Simulation summary

Hf0.5Zr0.5O2 + 6.25 at.% Co (cation basis), orthorhombic Pbca, antipolar, with 3.12% of O sites empty to balance the dopant charge, stress-free, Hf15Zr15Co2O62 SQS supercell, one configuration | LDA (remark: not checked against measurements) | shortest edge of the pseudocubic cell: 4.955 Å | middle edge of the pseudocubic cell: 5.031 Å | longest edge of the pseudocubic cell: 5.179 Å
(10-14) surface of CoCl2, reaction Co* + NH3(g) → Co(NH3)* at a top Co atom (originally bonded to 5 Cl), 1.49 nm² supercell | RPBE//r2SCAN+rVV10 (remark: not checked against measurements) | reaction energy of the ligand's uptake: -0.61 eV
β-Si3N4(0001) covered with NH2 (6.0 nm⁻²) and NH (6.0 nm⁻²), band of the N-H stretch of NH bonded to two Si (one mode per cell) at the reacting site before the step N-HfCl3* + NH3 → N-HfCl2(NH2)* + HCl (earlier: HfCl4 binds at N-H and loses Cl as HCl), 1.5 nm² surface cell | rev-vdW-DF2 (remark: not checked against measurements) | infrared intensity (per cell, field normal to the surface): 13 km/mol
aqueous conversion of [Sn(C6H5N3)(H2O)3]²⁺ (distorted seesaw, singlet, ligand bound by 1 ring N, protonated at ring N) to [Sn(C6H5N3)(H2O)2]²⁺ (trigonal pyramidal, singlet, ligand bound by 1 ring N, protonated at ring N), balanced by liquid water; ligand, in any protonation state: benzotriazole | PBE0-D3(BJ)/SMD//B3LYP-D4 with no outer waters (remark: not checked against measurements) | standard Gibbs energy change at 25 °C: 11.9 kJ/mol
amorphous HfO2 with 6.7×10¹⁴ OH/cm², reaction Hf(NMe2)4 → HfC8H24N4(H)* (in which the surface's O-H bond parts, with what it took from the surface in brackets; Hf(NMe2)4 = tetrakis(dimethylamido)hafnium) at a full inhibitor layer of bis(dimethylamino)dimethylsilane (bound by SiMe2(NMe2)2 + H* → SiC4H12N* + C2H7N; 1.7 per nm²), 1.19 nm² supercell, gas pressure 10 Pa | transition-state theory on r2SCAN+rVV10 (remark: not checked against measurements; one patch of a glass that a learned potential made; with estimated vibrations) | log10 of the prefactor of the reaction from the adsorbed state in s⁻¹ (250 °C): 9.9 | log10 of the rate constant of the reaction from the adsorbed state in s⁻¹ (250 °C): 4.2
gas-phase dissociative electron attachment e⁻ + GeEt → Ge⁻ + C2H5 | ωB97M-V//ωB97X-D3(BJ) (remark: not checked against measurements) | thermochemical threshold energy at 0 K: 1.27 eV
ethylcyclopentadienyl adsorbates on molybdenum (110), supercell area of 1.12 nm² | rev-vdW-DF2 (remark: not checked against measurements) | mean formation energy per adsorbate (0.9 per nm², against CH4(g) and H2(g)): 4.51 eV | mean formation energy per adsorbate (1.8 per nm², against CH4(g) and H2(g)): 4.60 eV | mean formation energy per adsorbate (2.7 per nm², against CH4(g) and H2(g)): 4.68 eV | mean formation energy per adsorbate (3.6 per nm², against CH4(g) and H2(g)): 5.02 eV
α-AlF3(01-12) with one added AlF3 unit, ligand transfer F* + NbCl5 → Cl* + NbFCl4, which hands Cl to the added Al atom (originally bonded to 5 F), 1.92 nm² cell | r2SCAN+rVV10 (remark: this method missed its lab check on barriers; a higher saddle may lie on the way; a lower path may exist; the barrier may be largely the molecule's release from another site) | activation barrier (from the adsorbed state): 1.60 eV | transition-state energy (relative to the separated reactants): -0.21 eV | reverse barrier (from the adsorbed products): 1.33 eV | overall barrier (largest rise from any state to a later one, desorption included): 1.88 eV
clean Si(001)-2×1 at an in-plane strain of −3.0%, reaction Ge2H6(g) → GeH3* + GeH3* (dissociative adsorption; the two halves go to facing atoms of two dimer rows) at whichever two nearby dimer atoms give the lowest path (bare Si and bare Si), 2.22 nm² supercell | r2SCAN+rVV10 (remark: a state with two lone dangling bonds may have a lower, spin-polarized form) | length of the new Ge-Si bond in the product (shorter of two): 2.37 Å | length of the new Ge-Si bond in the product (longer of two): 2.38 Å
clean Pd(111) surface with adsorbed ethanol, coverage 0.95 × 10¹⁴ cm⁻², molecular state | rev-vdW-DF2 | shortest bond from adsorbate O to surface Pd: 2.33 Å
three-step thermal ALD of TaSi2 with TaI5, SiCl4 and H2 pulses, in that order, on Si-terminated TaSi2(10-12), doses: 10 Pa for 2 s then 100 Pa for 10 s then 100 Pa for 10 s, with 5 s purges | a mean-field microkinetic model on r2SCAN+rVV10//rev-vdW-DF2 (worse than guessing on published processes) (remark: this model missed its lab check; growth from the precursor alone may be false; no growth of TaSi2; that may be false, as this functional puts deposition too far uphill) | net Si growth per cycle (100 °C): 0.00 atoms/nm² | net Ta growth per cycle (100 °C): 0.00 atoms/nm²
gaseous GaMe(OiPr)⁻, singlet, anion of: isopropoxo(methyl)gallium | ωB97X-D3(BJ) | Ga-C distance (center to ligand): 2.076 Å | Ga-O distance: 1.922 Å | C-Ga-O angle: 93 degrees
Nb5Pd4As4 (niobium palladium arsenide) in I4/m, after r2SCAN structural relaxation | HSE06 + Boltzmann transport with a constant relaxation time (remark: the same calculation in r2SCAN missed its lab check on Hall coefficients for a constant mean free path) | ordinary weak-field Hall coefficient at 295 K (negative if electron-like) (field along a): 1.15 ×10⁻¹⁰ m³/C | ordinary weak-field Hall coefficient at 295 K (negative if electron-like) (field along c): 15.8 ×10⁻¹⁰ m³/C | ordinary weak-field Hall coefficient at 295 K (negative if electron-like) (averaged over directions): 6.03 ×10⁻¹⁰ m³/C
the gas-phase dissociative electron attachment e⁻ + Mg(OH)(OMe) → Mg(OH)⁻ + OCH3 | r2SCAN-D4//ωB97X-D3(BJ) (remark: not checked against measurements) | thermochemical threshold energy at 0 K: 2.76 eV
wz-CoO(0001) with 5.7 bridging OH nm⁻², as a model of the native oxide on cobalt, reaction HfCp(OMe)3 → Hf(C5H5)(OMe)2* + OMe* (HfCp(OMe)3 = (cyclopentadienyl)trimethoxohafnium), surface cell area 1.40 nm² | rev-vdW-DF2//r2SCAN+rVV10 (remark: r2SCAN+rVV10 missed its lab check on barriers; other bonds change too; the saddle may be that of another motion; this method nearly closes the oxide's gap) | transition-state energy (relative to the separated reactants): -1.63 eV
amorphous In-Ga-Zn oxide (In:Ga:Zn = 1:1:4), Ga atom (neighbours O at 1.87, 1.88, 1.94, 1.96 and 2.09 Å; nearest metal Zn at 2.98 Å), defect-free, quenched sample 1 | r²SCAN (remark: not checked against measurements; a learned potential made the glass) | initial-state Ga 1s binding-energy shift (relative to its element's mean in the defect-free film): -0.03 eV
a-In-Ga-Zn-O (In:Ga:Zn = 10:1:1) containing an H_i defect, Δμ = 0 relative to ½H2, E_F = CBM, sample 2 with 177 atoms | HISS (remark: a learned potential made the glass; not checked against measurements; includes a lasting rearrangement of the glass) | formation energy at the most stable site (charge -1, as a hydroxyl beside two trapped electrons): 0.54 eV
zinc-blende GaAs in F-43m, oxygen hopping between interstitial positions, path: the lowest for long-range travel, charge 0 | HSE (remark: the same calculation in r2SCAN missed its lab check) | lowest principal value of the saddle's elastic dipole less the ground state's orientation average (positive if it expands the crystal): -2.9 eV | middle principal value of the saddle's elastic dipole less the ground state's orientation average (positive if it expands the crystal): 0.9 eV | highest principal value of the saddle's elastic dipole less the ground state's orientation average (positive if it expands the crystal): 1.9 eV
clean Ru(0001), reaction C5HF6O2* + H2 → Hhfac + H* at a full inhibitor layer of hexafluoroacetylacetone (enol) (bound by Hhfac → C5HO2F6* + ½ H2; 2.5 per nm²), 1.57 nm² supercell, gas pressure 10 Pa | transition-state theory on r2SCAN+rVV10 (remark: this method missed its lab check on layers' densities and losses; the adsorbed molecule has a nearly broken bond; with estimated vibrations) | log10 of the prefactor of the reaction from the adsorbed state in s⁻¹ (250 °C): 12.9 | log10 of the rate constant of the reaction from the adsorbed state in s⁻¹ (250 °C): 8.6
gaseous PtI3, name: platinum triiodide | CCSD(T)//ωB97X-D3(BJ) (remark: not checked against measurements; a ground state's spin is unsure) | adiabatic ionization energy (the cation is rearranged): 8.74 eV
•Ga≡As3 defect near the HfO2/GaAs(110) interface, 0.9 Å into the GaAs from interface 1, its upper (110) face against HfO2 | r²SCAN (remark: one site in one model; the same calculation in HSE06 failed its lab check on Si and SiC) | effective correlation energy U (charge 0): 0.12 eV
amorphous Al2O3 with 7.2 F per nm², C atom (bonded to 3 H and Al; one of 2 alike) of intact adsorbed AlMe3, coverage 0.90 per nm² | PBEsol ΔSCF on r2SCAN+rVV10 geometries (remark: its lab check passed, but had no case like this; one small patch, and a learned potential made the glass; the surface is metastable, as it has a lower form; partly dissociated, with a bond stretched by over 18%; at best metastable, as a reacted form is lower; a bond of the surface opens) | core-level C 1s binding energy (from the vacuum level of the adsorbate-free surface, calibrated to one measured line): 289.82 eV
electron-attachment-induced cleavage of vapor-phase WF5(NCO) into neutral WF4(NCO) and the atomic fluorine anion | B2GP-PLYP-D3(BJ)//ωB97X-D3(BJ) (remark: not checked against measurements) | thermochemical threshold energy at 0 K: 1.52 eV
SiHCl3 on Ir(111) bearing a (2×2) quarter layer of O at fcc sites, coverage 0.98 × 10¹⁴ cm⁻², molecular state | r2SCAN+rVV10 (remark: partly dissociated, with a bond stretched by over 18%; at best metastable, as a reacted form is lower in r2SCAN+rVV10) | shortest bond from adsorbate Si to surface Ir: 2.46 Å | shortest bond from adsorbate Cl to surface Ir: 2.40 Å | shortest bond from adsorbate Si to surface O: 1.83 Å | largest change in Si-Cl bond length on adsorption: 0.370 Å | largest change in Si-H bond length on adsorption: 0.000 Å